Q: What does PBE0 give for triclinic Mo3Cr8Li5O19 in P1, no. 1?
A: The calculated direct gap Eg^dir is 3.74 eV and the ρ is 5.11 g/cm³.

Task: estimate the DFT-HSE06 result for rhombohedral WAsTe in R-3m, no. 166.
Answer: calculated direct gap Eg^dir 1.15 eV

Task: estimate the r2SCAN+rVV10 result for monoclinic ThCsBrCl4 in P2_1/c, no. 14.
Answer: calculated direct gap Eg^dir 4.34 eV

Q: What does DFT-HSE06 give for rhombohedral LuBiB2O6 in R-3, no. 148?
A: The calculated direct gap Eg^dir is 5.38 eV.

Task: estimate the DFT-HSE06 result for RbY2CuS6 in C2/m.
Answer: calculated direct gap Eg^dir 1.59 eV

Q: What does DFT-HSE06 give for Cs2TlGaF6 in Fm-3m?
A: The calculated direct gap Eg^dir is 6.68 eV, the ρ is 5.48 g/cm³ and the E_hull (compound itself excluded from the hull) is -14 meV per atom.

Task: estimate the DFT-r2SCAN result for KNa3SiO4 in P-1.
Answer: calculated direct gap Eg^dir 4.35 eV

Q: What does DFT-HSE06 give for cubic SnRu in P2_13, no. 198?
A: The calculated direct gap Eg^dir is 0.53 eV.

Q: What does DFT-HSE06 give for rhombohedral WF3 in R-3c, no. 167?
A: The calculated direct gap Eg^dir is 3.79 eV and the ρ is 6.38 g/cm³.

Q: What does DFT-HSE06 give for monoclinic AcAlCl6 in P2_1/m, no. 11?
A: The calculated direct gap Eg^dir is 6.36 eV.

Task: estimate the DFT-HSE06 result for tetragonal In2NaKTe4 in I422, no. 97.
Answer: calculated direct gap Eg^dir 1.79 eV

Q: What does DFT-r2SCAN give for CsAu3Sb2 in R-3m?
A: The calculated direct gap Eg^dir is 1.59 eV.

Q: What does DFT-HSE06 give for NaLa2TaO6 in P21/c?
A: The calculated direct gap Eg^dir is 5.86 eV.

Task: estimate the DFT-HSE06 result for orthorhombic NbCu2KSe4 in Ama2, no. 40.
Answer: calculated direct gap Eg^dir 2.25 eV

Task: estimate the DFT-HSE06 result for triclinic Nb2I6Cl in P-1, no. 2.
Answer: calculated direct gap Eg^dir 0.60 eV

Task: estimate the DFT-HSE06 result for PdBr2 in C2/m.
Answer: calculated direct gap Eg^dir 2.25 eV